Fr2SiO3 in C2/m, (11-1) surface plane; PBEsol; E_vac − E_VBM: 3.76 eV